Calculated properties

With r2SCAN+rVV10, we obtain for Fm-3m ErSb(100)/Fm-3m LiH(100) (remark: this method failed a lab check: work of separation) a work of separation (WoS) of 0.527 J m-2.
Calculations on Fd-3m PrMg2(110)/Fm-3m Cu(110) with r2SCAN+rVV10 yield a work of separation (WoS) of 2.72 J m-2, a smallest cross-interface atomic separation of 2.52 Å and a contact potential difference Φ(PrMg2) − Φ(Cu) of -1.33 eV.
With r2SCAN+rVV10, we obtain for Pnma MoO3(100)/P4/nmm SrHBr(001) a work of separation (WoS) of 0.114 J m-2, a smallest cross-interface atomic separation of 2.85 Å and an interface dipole of 0.553 eV.
With r2SCAN+rVV10, we obtain for P4/nmm ThOSe(001)/Fm-3m CaSe(100), lattice match 2 a work of separation (WoS) of 0.316 J m-2, a smallest cross-interface atomic separation of 3.40 Å and an interface dipole of 0.228 eV.